{"compound": "hydrogenated amorphous silicon carbonitride (SiCN:H) with 39% H (modelled as Si36N22C28H54)", "system": "reaction Si-N + NH3 → Si-NH2 + H-N of one molecule with one Si-N bond, at one 1.77 Å bond picked as typical, with the attacked Si bonded to 1 N and 3 C, and the leaving N to 3 Si at angles of 113° and 119° to the bond, at the transition state", "method": "r²SCAN+rVV10", "remark": "the glass is a bond-switching model", "distance of the departing nitrogen atom from the attacked silicon atom [Å]": 2.51, "separation between the Si under attack and the incoming molecule's N [Å]": 1.96, "distance between the N of the molecule and the transferred H [Å]": 1.05, "N···H distance (leaving atom to transferred atom) [Å]": 1.69}